Calculated properties

## alpha-quartz SiO2 (P3221), C on O's site next to interstitial Cu, net spin 1 μB at charge 0 and 0 μB at charge -1, in a metastable form at charge 0
DD-r2SCAN results
remark: such values missed their lab check
relaxation energy in charge state 0, from the equilibrium geometry of charge state -1: 1.49 eV
relaxation energy in charge state -1, from the equilibrium geometry of charge state 0: 1.29 eV

## nitrogen on the oxygen site near the interface of SiO$_2$ on polar-face Al$_{0.25}$Ga$_{0.75}$N, 1.1 Å into the amorphous SiO2 from interface 1, the metal face, (0001), of Al0.25Ga0.75N against SiO2, at a site bonded to 1 Al + 1 Si, Fermi level at the VBM of Al0.25Ga0.75N, against N2 molecules and O2 molecules
r2SCAN meta-GGA results
remark: one site in one model; not checked against measurements
formation energy of the defect with charge q = +2: 4.40 eV
formation energy of the defect with charge q = +1: 4.48 eV
formation energy of the defect with charge q = 0: 5.38 eV
formation energy of the defect with charge q = -1: 7.51 eV

## amorphous In-Ga-Zn-O (In:Ga:Zn = 1:1:4), Zn atom (bonded to 4 O; 3.37 Å from the defect) at interstitial H (charge -1; as a hydroxyl; nearest metals Zn at 2.5 Å, Zn at 2.5 Å, Zn at 2.5 Å, Zn at 2.8 Å and Ga at 3.2 Å)
LAK on r2SCAN geometries results
remark: such values missed their lab check; a learned potential made the glass; it may ionize in a larger cell; metals trap two of the electrons, and in HSE06 such forms are almost never as stable as charge +1; the sign means little, as η is near 1
⁶⁷Zn quadrupolar coupling constant C_Q: -21.6 MHz

## gas-phase dissociative electron attachment e⁻ + BPhCl2 → BCl2⁻ + Ph
r2SCAN-D4//ωB97X-D3(BJ) results
remark: not checked against measurements
reaction threshold energy from thermochemistry at 0 K: 3.64 eV